LDA predicts that tetragonal barium strontium bismuth fluoride BaSrBiF₂(100) surface (space group I4mm) (8.2 Å film) has a computed band gap of 0.00 eV.
r²SCAN+D3(BJ) predicts that a two-dimensional crystal of monoclinic gallium aluminum telluride GaAl₂Te₃ (space group C2/m) (1 layer) has a computed band gap of 2.02 eV.